Simulation summary

At the HSE06 on r2SCAN geometries level, an H atom (neighbours Zn at 1.65 Å (which has 3 O), In at 2.03 Å (5 O); nearest O at 2.57 and 2.77 Å) at interstitial H (charge -1; as H on metal; nearest metals Zn at 1.6 Å, In at 2.0 Å, In at 3.3 Å, Ga at 3.4 Å and In at 3.6 Å) in amorphous In-Ga-Zn oxide (In:Ga:Zn = 2:2:1) (remark: such values missed their lab check, which had only other elements; a learned potential made the glass; usually not the lowest form at this charge; includes a lasting rearrangement of the glass) shows a ²H QCC (C_Q) of 0.068 MHz and an asymmetry η<sub>Q</sub> of the quadrupole coupling tensor of 0.16.

According to B3LYP-D4/C-PCM with no outer waters, [Ta(C<sub>6</sub>H<sub>5</sub>O<sub>7</sub>)(OH)<sub>3</sub>]− in water (distorted octahedral, singlet, ligand bound by 1 alcohol O and 2 carboxyl O, protonated at carboxyl O; ligand, in any protonation state: citrate) has a bond length from Ta to the ligand's alcohol O of 1.973 Å, a length of the shortest bond between Ta and a carboxyl O of the ligand of 2.122 Å, a longest Ta–O(carboxyl) bond length of 2.179 Å, a length of the shortest Ta–OH bond of 1.927 Å and a Ta–OH bond length (max) of 1.932 Å.

At the PBEsol level, magnesium- and titanium-codoped wurtzite GaN, with 8.33% and 8.33% of cation sites occupied, respectively ((0001) epitaxial film, +2% biaxial strain, alloy modeled by one Ga<sub>40</sub>Mg<sub>4</sub>Ti<sub>4</sub>N<sub>48</sub> SQS) (remark: not checked against measurements) shows an open-circuit longitudinal sound velocity along the c axis of 7.37 km/s.

At the PBE0-D3(BJ)//ωB97X-D3(BJ) level, gaseous MoCl3(NEtMe) (name: trichloro(ethylmethylamido)molybdenum) (remark: the singlet is spin-contaminated, so the true gap is probably about twice this) shows an electronic energy of the singlet state with respect to the triplet state of 0.30 eV.

At the RPBE at r2SCAN's lattice level, the H<sub>i</sub>-V<sub>O</sub> associate in rhombohedral perovskite lanthanum aluminum oxide (defect charge +1, C2 point symmetry) (remark: the H fills the vacancy) shows an average H–Al bond length (2 bonds of the defect H, 80-site supercell, single k-point) of 1.987 Å.

According to r²SCAN, Cr on Cu's site in Cu2O in Pn-3m has a chromium Bader net charge at a total defect charge of +1 of 1.15 e and a chromium Bader net charge at a total defect charge of 0 of 0.93 e.

At the PBEsol on r2SCAN+rVV10 geometries level, a freestanding (210)-oriented antipolar Pbca Hf<sub>0.5</sub>Zr<sub>0.5</sub>O<sub>2</sub> thin film with a thickness of 3 cation layers (clean slab, Hf and Zr on alternating planes, indexed to a 10.0 × 5.2 × 5.1 Å bulk cell) (remark: not checked against measurements) shows an energy of the parent bulk crystal relative to the bulk monoclinic (P21/c) phase of 41.1 meV per cation.

According to harmonic transition-state theory on r2SCAN+rVV10//rev-vdW-DF2, H atom transfer from adsorbed SiH<sub>3</sub>F to the Si-terminated Mo<sub>5</sub>Si<sub>3</sub>(110) surface, leaving SiH<sub>2</sub>F* (remark: the same calculation in rev-vdW-DF2 missed its lab check on barriers; the barrier may be too low, as DFT didn't follow the whole path; it probably has a faster way to split) has a lg(k<sub>fwd</sub>/s⁻¹) at 200 °C of 12.7, a lg(k<sub>fwd</sub>/s⁻¹) at 300 °C of 12.8, a lg(k<sub>fwd</sub>/s⁻¹) at 400 °C of 12.8, a log10 of the backward rate constant in site⁻¹ s⁻¹ at 300 °C and unit coverages of 6.7 and a log10 of the reactive sticking probability at 300 °C of 0.0.

According to r²SCAN, an O atom (bonded to 2 In and 1 Ga; 2.70 Å from the defect) at interstitial H (charge +1; as a hydroxyl; nearest metals Zn at 2.3 Å, Zn at 2.4 Å, Zn at 2.5 Å, In at 2.5 Å and In at 2.7 Å) in amorphous InGaZnO4 (remark: such values missed their lab check; a learned potential made the glass) has a ¹⁷O QCC (C_Q) of -4.14 MHz and an asymmetry η<sub>Q</sub> of the quadrupole coupling tensor of 0.72.

According to r²SCAN, an In atom (bonded to 5 O and 1 H; to 6 O without the defect; 2.06 Å from the defect) at an O vacancy holding one H (charge +1; as H on metal; the missing O was bonded to 2 In and 1 Zn; nearest metals In at 2.1 Å, In at 2.1 Å, Zn at 2.2 Å, In at 3.2 Å and Zn at 3.2 Å) in amorphous indium gallium zinc oxide with an atomic ratio of In:Ga:Zn = 5:1:3 (remark: not checked against measurements; a learned potential made the glass; without the cell's charged background, about 0.2 eV higher per unit of positive charge; with the core hole its sign may differ) has an initial-state In 1s core-level binding energy shift relative to the In average in the defect-free film of 0.24 eV and a ΔE<sub>B</sub>(In 1s, initial state) with respect to the same site in the defect-free cell of 0.49 eV.

At the PBEsol on HSE06 geometries level, Zr<sub>Si</sub> in α-quartz silicon dioxide (charge -1, spin 1/2, about C2 symmetry, nucleus: O with 2 Si at 1.61 to 1.62 Å, 3.52 Å from the atom with the most spin, mean of 2 alike) (remark: a lower, rearranged state exists) shows an isotropic hyperfine interaction with the oxygen-17 nucleus of -18.7 MHz, an anisotropic ¹⁷O hyperfine coupling constant b (A∥ = a + 2b) of -0.41 MHz, a ¹⁷O quadrupole coupling constant of -5.21 MHz and a Voronoi atomic spin population ρ of 0.020 electrons.

At the r2SCAN+rVV10//rev-vdW-DF2 level, Cl atom transfer from adsorbed SiClF to the Si-terminated TaSi<sub>2</sub>(10-12) surface, leaving SiF* (remark: the same calculation in rev-vdW-DF2 missed its lab check; the saddle is mainly another motion than the bond's breaking) shows an activation energy from the adsorbed reactant of 0.27 eV.

According to rev-vdW-DF2//r2SCAN+rVV10, the reaction CoCp2 → C10H9Co* + H* (by C-H scission; CoCp2 = bis(cyclopentadienyl)cobalt) on bare tungsten(110) (surface cell area 1.13 nm²) (remark: r2SCAN+rVV10 missed its lab check on barriers; the adsorbed molecule has a nearly broken bond) has an energy barrier with respect to the adsorbed state of 0.52 eV.

At the harmonic transition-state theory on optB88-vdW//rev-vdW-DF2 level, the reaction Rh(cod)(Cp)* + O* → Rh(cyclo[CCHCHCHCH])(cod)* + OH* on Rh(111) precovered with 7.6 O per nm² (1.57 nm² cell, cod: 1,5-cyclooctadiene) (remark: the same calculation in rev-vdW-DF2 missed its lab check on clean surfaces' barriers; the layer rearranges into a higher form than its reference, and a lower one may exist; the search may have missed a lower arrangement of the layer; may be too fast, as any rise to the separated fragments isn't counted) shows a log₁₀(k<sub>1</sub>/s⁻¹), forward step, per site with θ = 1 for each adsorbed reactant, T = 200 °C of 8.0, a log₁₀(k<sub>1</sub>/s⁻¹), forward step, per site with θ = 1 for each adsorbed reactant, T = 300 °C of 8.9 and a log₁₀(k<sub>1</sub>/s⁻¹), forward step, per site with θ = 1 for each adsorbed reactant, T = 400 °C of 9.4.

According to PBE0-D3(BJ)/SMD//B3LYP-D4, ethylenediamine-promoted Ge–Si bond hydrolysis of the SiGe cluster model Ge(SiH<sub>3</sub>)(OH)<sub>2</sub>-SiH<sub>3</sub> in water (plus 3 explicit H2O, etchant conc. 1 M, proceeding associatively) (remark: this method missed its lab check) has a G<sub>rel</sub> of the reactant complex (RC) at 25 °C, with the infinitely separated reactants set to zero of 6.2 kJ mol⁻¹, a Gibbs free energy at 25 °C of adduct intermediate Int1 referenced to the infinitely separated reactants of 39.6 kJ mol⁻¹, a ΔG‡(TS2) with respect to the separated reactants for Ge–Si bond scission at 25 °C of 89.7 kJ mol⁻¹, a free energy of intermediate 2, with the bond cleaved and a new group on the centre, relative to the isolated reactants at 25 °C of 82.4 kJ mol⁻¹, a Gibbs free energy of TS3 (H transfer) relative to the separated reactants at 25 °C of 83.7 kJ mol⁻¹ and a Gibbs free energy of the product complex relative to the separated reactants at 25 °C of -1.4 kJ mol⁻¹.

At the LAK on r2SCAN geometries level, an O atom (neighbours Zn at 1.93 Å (which has 4 O), Zn at 1.97 Å (4 O), In at 2.09 Å (5 O); 2.53 Å from the defect) at interstitial H (charge 0; as H on metal; nearest metals Zn at 1.7 Å, In at 2.2 Å, Zn at 2.3 Å, In at 2.6 Å and Zn at 2.9 Å) in indium zinc oxide (amorphous, 1 In per 1 Zn) (remark: a learned potential made the glass; the structure isn't a minimum in HSE06; this form is never the stable one in HSE06) shows a s contribution to the local spin moment in the PAW sphere of 0.003 electrons and a p-electron spin moment of the atom within its PAW sphere of 0.103 electrons.